Formula	Space group	Case	Method	Surface energy [J/m2]
antiperovskite Mn3PtN	Pm-3m	(111) surface	r²SCAN	1.80